{"compound": "CsH2N", "space_group": "Cm", "system": "biaxially strained by +2% in the (100) plane", "method": "PBEsol", "mean atomic volume [Å^3/atom]": 18.5}
{"compound": "HfPbO4", "space_group": "I41/a", "method": "HSE06", "calculated band gap Eg [eV]": 2.84}
{"compound": "Sc2CF2 MXene", "system": "at the lattice parameters of In2CF2", "method": "HISS+SOC", "calculated band gap Eg [eV]": 2.58}
{"compound": "InAl2PAs2", "space_group": "Imm2", "system": "under an applied pressure of 0.5 GPa", "method": "DSH", "calculated band gap Eg [eV]": 2.28}
{"compound": "Na2HgBr2Cl2", "space_group": "Cmmm", "method": "PET-OMAD-S+D3(BJ) (machine-learned potential)", "highest zone-center phonon frequency of the computed cell [cm⁻¹]": 211.0}
{"compound": "Ga4B2N4AsP", "space_group": "Cm", "method": "HSE06", "mean atomic volume [Å^3/atom]": 11.8}
{"compound": "SrCdSn2O6", "space_group": "R3", "method": "HSE06", "remark": "doubtful: it includes the strain energy of another functional's geometry", "formation energy referenced to the R-3 phases of CdSnO3 and SrSnO3 [meV per atom]": -1.453}
{"compound": "Nb5Hf", "space_group": "C2/m", "system": "ε_[100] = -1.5%, uniaxial", "method": "PET-OMat-S (machine-learned potential)", "E_strained − E_unstrained [meV per atom]": 1.191, "axial stress under uniaxial loading (tensile positive) [GPa]": -1.377}
{"compound": "ZrAl2Si", "space_group": "I-4m2", "method": "HSE06", "remark": "doubtful: it includes the strain energy of another functional's geometry", "formation energy [eV per atom]": -0.51}
{"compound": "GdCuMnGe2", "space_group": "I-4m2", "method": "N12", "calculated band gap Eg [eV]": 0.00}
{"compound": "Ta2O5", "space_group": "Cmmm", "system": "biaxially strained by +3.6% in the (100) plane", "method": "r2SCAN+rVV10", "E_strained − E_unstrained [meV per atom]": 52.64, "mean biaxial stress (tension positive) [GPa]": 16.01}
{"compound": "PtLiZn", "space_group": "I4mm", "method": "LDA", "calculated band gap Eg [eV]": 0.00}
{"compound": "IrAg2Co3", "space_group": "P2/m", "method": "r²SCAN", "remark": "without LO-TO splitting", "highest optical phonon frequency at Γ [cm⁻¹]": 258}
{"compound": "wurtzite ZnSe", "system": "under an applied pressure of 2 GPa", "method": "PBEsol", "compression modulus [GPa]": 74, "expt.": "ZnSe (zincblende, F-43m) at ambient pressure: bulk modulus 62 GPa (ultrasonic)"}
{"compound": "TiNbMo4", "space_group": "F-43m", "method": "PBEsol", "mean atomic volume [Å^3/atom]": 16.6}
{"compound": "MgLaCuGa", "space_group": "F-43m", "method": "MS2", "density of electronic states g(E) within roughly 0.2 eV on either side of the Fermi level [states/eV per atom]": 0.433, "⟨vF⟩ [10⁵ m/s]": 6.351}